First-principles data

With rev-vdW-DF2, we obtain for an ordered monolayer of the thiol C7H8S (R-SH → RS* + ½ H2, R = benzyl) on bare Al(111) (4.15 molecules per nm², 2 per cell) (remark: not checked against measurements) a substrate workfunction (WF) before SAM deposition of 4.23 eV.

Calculations on an ordered monolayer of the phosphonic acid C6H7O3P (R-PO(OH)2 → RPO3* + H2, R = phenyl) on bare (111)-oriented iridium surface (3.93 molecules/nm², 2 per cell) with optB88-vdW on rev-vdW-DF2 geometries (remark: not checked against measurements; noisy by about 0.05 eV) yield a substrate workfunction (WF) before SAM deposition of 5.78 eV.